First-principles data

formula  symmetry  system  functional  ionization potential (IP) [eV]  expt.
Ba3P4  Fdd2  (010) surface, 9.2 Å film  HSE06@PBE  3.09  -
rock-salt zinc monoxide  -  (0 0 1) face, 14.9 Å slab  HSE06@PBE  6.53  ZnO (P63mc): ionisation energy = 7.3 eV (n-type, photoelectric emission)
h-magnesium monoxide  P63/mmc, No. 194  (10-10) face, 15.1 Å slab  RPBE  5.05  MgO (Fm-3m): ionisation energy = 9.1 eV (UPS)
AlGa2Sb3  Imm2, No. 44  (0 1 0) face, 13.0 Å slab  PBE+D3  4.59  -